Calculated properties

| compound | space group | case | functional | result |
|---|---|---|---|---|
| ordered NiTe0.5Se1.5 | C2/m | - | MS0 | electronic density of states near the Fermi level (within about 0.4 eV) 0.450 states/eV per atom |
| Sr3Cu2O5 | Immm | - | HSE06 | computed bandgap 0.00 eV |
| ScCoFeSi2 | I-4m2 | Os substituting for Fe, 1 in 5 | PBEsol | substitutional energy 0.33 eV |
| RbH3O2 | Cc | phosphorus replacing oxygen (3-fold site), 1 in 12 | LDA | total spin magnetic moment of the cell 1 μ_B; maximum site-projected spin moment 0.083 μ_B |
| MgB2F8 | C2/m | - | SevenNet-l3i5+D3(BJ) (machine-learned potential) | heat of formation -3.10 eV per atom |
| Mg5ZnO6 | R32 | H substituting for O (site 1 of 3), 1 in 24 | r2SCAN | computed largest gap near EF 3.510 eV; computed gap between the highest occupied and lowest unoccupied levels 0.000 eV |
| Z phase (NbCrN) | - | tin replacing chromium, 1 in 8 | vdW-DF-cx | electronic density of states near the Fermi level (within about 0.4 eV) 0.459 states/eV per atom |
| NiAl4 | I4/mmm | - | HISS | computed bandgap 0.00 eV |
| Cr2GaC MAX phase | - | manganese replacing chromium, 1 in 16 | PBEsol | unit-cell parameter a 2.835 Å; cell parameter along the c axis 12.37 Å; ⟨dNN⟩ (dopant site, 3-fold coordination) 1.937 Å; volumetric strain based on volume per atom 0.145 % |
| Au7Ag6 (10-11) | R-3m | 4.6 Å film | r2SCAN | mean nearest-neighbour distance 2.760 Å; z_max − z_min of the slab's atomic positions 3.729 Å; smallest interatomic separation 2.704 Å |
| VPtS2Se2 | C2/m | - | r2SCAN+D3(BJ) | magnetization M 0.19 Bohr magnetons per atom |
| TaMo | Pmmm | - | HSE06 | computed bandgap 0.00 eV |